rev-vdW-DF2 predicts that the reaction N2H4* → NH2NH* + H* on Ru(0001) precovered with 1.9 (EtCp) per nm² (1.59 nm² cell) (remark: this method missed its lab check on clean surfaces' barriers; the clean surface's cell may differ in width) has an energy of the transition state less that on the clean surface, both relative to the gas of 0.57 eV.
optB88-vdW//rev-vdW-DF2 predicts that the reaction Mo(C6H6)2* → Mo(cyclo[CCHCHCHCHCH])(C6H6)* + H* on Mo(110) precovered with 11.4 O per nm² (A = 1.75 nm²) (remark: the same calculation in rev-vdW-DF2 missed its lab check on clean surfaces' barriers; the layer has a lower arrangement that the search missed; the barrier may be too high, as the path starts above the reactants' lowest state; the layer rearranges into a higher form than its reference, and a lower one may exist; it binds differently on the clean surface; the clean surface's cell may differ in width) has an energy of the transition state less that on the clean surface, both relative to the gas of 0.52 eV.